G0W0@ωB97X-D3(BJ)//ωB97X-D3(BJ) gives gaseous Sn(MeCp)2 (name: bis(methylcyclopentadienyl)tin) (remark: not checked against measurements) a BE of occupied level 8 (levels counted from the highest, degeneracies grouped) of 13.2 eV, a BE of occupied level 9 (levels counted from the highest, degeneracies grouped) of 14.1 eV, a BE of occupied level 10 (levels counted from the highest, degeneracies grouped) of 14.3 eV, a BE of occupied level 11 (levels counted from the highest, degeneracies grouped) of 14.4 eV, a BE of occupied level 12 (levels counted from the highest, degeneracies grouped) of 14.7 eV and a BE of occupied level 13 (levels counted from the highest, degeneracies grouped) of 15.4 eV.
r2SCAN+rVV10 gives the band of the torsion of OH bonded to Si (one mode per cell) at the reacting site after the step O-H* + Hf(MeCp)2Me(OMe) → O-Hf(MeCp)Me(OMe)* + MeCpH on α-cristobalite SiO2(101) surface with 4.9 single silanol groups per nm² (cell area 1.6 nm²) (remark: such values missed their lab check in r2SCAN+rVV10; the product may have lower forms) a band position (harmonic approximation) of 809 1/cm and a harmonic band position after H → D exchange of 583 1/cm.
r2SCAN+rVV10 predicts that tetragonal (P4mm) KNbO3(001) sandwiched between short-circuited Au(001) electrodes (16-cation-plane film, NbO2-terminated at the bottom and KO-terminated at the top, Au (fcc) strained to the film in-plane lattice, sharp interfaces, single domain, polarization up toward the top electrode, plane numbering starting at the interface the polarization points away from) (remark: not checked against measurements) has a layer-resolved out-of-plane cation–anion polar shift (cation layer 7) of 0.19 Å, a layer-resolved out-of-plane cation–anion polar shift (cation layer 8) of 0.15 Å, a layer-resolved out-of-plane cation–anion polar shift (cation layer 9) of 0.19 Å, a layer-resolved out-of-plane cation–anion polar shift (cation layer 10) of 0.15 Å, a layer-resolved out-of-plane cation–anion polar shift (cation layer 11) of 0.19 Å and a layer-resolved out-of-plane cation–anion polar shift (cation layer 12) of 0.15 Å.
transition-state theory with Eckart tunneling on ωB97M-V//ωB97X-D3(BJ) gives the gas-phase protolysis MgCp2 + N2H4 → Mg(NH2NH)Cp + CpH (remark: this method missed its lab check on rates) a log₁₀[k_∞(100 °C)/(cm³ molec⁻¹ s⁻¹)] of -23.7, a log₁₀[k_∞(200 °C)/(cm³ molec⁻¹ s⁻¹)] of -21.6, a log₁₀[k_∞(300 °C)/(cm³ molec⁻¹ s⁻¹)] of -20.1 and a log₁₀[k_∞(400 °C)/(cm³ molec⁻¹ s⁻¹)] of -19.0.